First-principles data

Mn2CrCo6Ge3 (C2/m) / DFT-r2SCAN (remark: doubtful: it includes the strain energy of another functional's geometry) / ΔE_mix vs. P4/mmm MnCo2Ge and P4/mmm CrCo2Ge: 2.219 meV/atom
Co6Cr2MnGe3 (C2/m, no. 12) / N12 (remark: doubtful: it includes the strain energy of another functional's geometry) / ΔE_mix vs. P4/mmm MnCo2Ge and P4/mmm CrCo2Ge: 3.050 meV/atom